Computed values

Q: What does HSE06 give for the (V_{N}–Mg_{Ga}) defect complex in GaN (N↑ − N↓ equivalent to 1 μB at q = +1 and 0 μB at q = 0) (remark: one charge is never the lowest (negative U))?
A: The mass-weighted displacement ΔQ between the charge states (+1/0) is 3.58 amu^½ Å and the largest displacement of an atom between the charge states (+1/0) is 0.26 Å.